Computed values

bixbyite In2O3 in Ia-3, gold substitutional on indium (AuIn), charge +1, spin 1/2, on the In site with 6 O at a mean 2.18 Å, about Ci symmetry, nucleus: In with 6 O at 2.13 to 2.23 Å, 3.87 Å from the atom with the most spin, mean of 2 alike by r2SCAN on HSE06 geometries (remark: this charge is never the stable one; rough, as it's sensitive to the k-mesh; the isotropic part lacks core polarization) -> isotropic part of the ¹¹⁵In hyperfine interaction -21.9 MHz, b(¹¹⁵In) (A∥ = a + 2b) 2.67 MHz